{"formula": "H diffusion along the coincidence interface of Rh(111) with two sheets of graphene", "case": "matched at 13:16 surface cells, rotated by 13.9°, graphene strained by -1.6% and -1.6%", "xc": "RPBE+D4", "remark": "the same calculation in r2SCAN missed its lab check; an idealized interface; its electronic state is unsure; its dispersion energy is unsure", "energy of the substitutional H above the most stable state of H there [eV]": 1.64, "energy of the interstitial H above the most stable state of H there [eV]": 0.00}